DFT results

| compound | space group | case | method | remark | net magnetization [μ_B/atom] | experiment |
|---|---|---|---|---|---|---|
| FeCo | Pnma, No. 62 | - | r²SCAN | - | 2.29 | FeCo (Pm-3m): saturation moment per atom = 2.5 μB (0 K) |
| CsRb2MnO4 | I-42m | at 0.5 GPa | rMS-RPBEl | - | 0.25 | - |
| CuAs2O6 | P-1, No. 2 | -2.4% axial strain in the [010] direction | PBEsol+D3(BJ) | - | 0.11 | - |
| Zn6MnO8 | Fm-3m, No. 225 | - | HSE | - | 0.20 | - |
| Fe2CoMn3Ni2 | R3m | - | r²SCAN | - | 2.50 | - |
| Fe3Ge | Pm-3m, No. 221 | ferromagnetic alignment | GGA-PBEsol | - | 1.55 | Fe3Ge (cubic, Pm-3m): saturation moment per atom = 1.65 μB |
| MgCoSn | P4/nmm, No. 129 | - | WC | - | 0.00 | - |
| cubic ZrCuF6 | - | - | PBEsol+SOC | - | 0.12 | - |
| FeNiCl6 | P-31m | - | rev-vdW-DF2 | - | 0.48 | - |
| MoFe4Au | F-43m, No. 216 | under biaxial strain of +1% in the (001) plane | r²SCAN | doubtful | 1.38 | - |
| CsUF6 | R-3, No. 148 | - | PBEsol+SOC | - | 0.10 | - |
| Au2Co2TeO6 | C2/m, No. 12 | +4.5% (010) biaxial strain, out-of-plane dimension fixed | GGA-PBEsol | - | 0.54 | - |